Simulation summary

TaFeSi (Pnma), Ti substituting for Ta, 1 in 8 by PET-OMAD-S (machine-learned potential) => energy of substitution -0.3 eV
(100) orthorhombic AsCuGa2Se2 surface (Cmc2_1, No. 36), 11.9 Å thick film by HSE06 => calculated band gap 1.3 eV
tetragonal GeMn3 (I4/mmm, No. 139), neutral antisite Mn on the Ge sublattice, supercell of 32 atoms by PBEsol => density of states N(E) averaged over approximately EF ± 0.4 eV 0.807 states/eV per atom, electron spin polarization in an energy window around EF -25.92 %, cell spin magnetic moment 8.035 μB, largest local spin magnetic moment μ_spin 2.646 μB
cubic HfK2O6Ta (Fm-3m, No. 225), La replacing K, 1 of 8 replaced by LDA => density of states N(E) averaged over approximately EF ± 0.4 eV 0.358 states/eV per atom
monoclinic strontium pyrophosphate (C2/m, No. 12) by HSE06 => calculated band gap 6.7 eV
Ti2Ta2N3 (Fmmm) by SCAN+rVV10 => calculated band gap 0.0 eV
trigonal AlAs2B3P2 (P3m1, No. 156) by TASK => density of states N(E) averaged over approximately EF ± 0.4 eV 0.084 states/eV per atom
(110) tetragonal aluminum surface (I4/mmm, No. 139), 16.0 Å thick film by AM05 (remark: doubtful) => density of states N(E) averaged over approximately EF ± 0.2 eV 0.411 states/eV per atom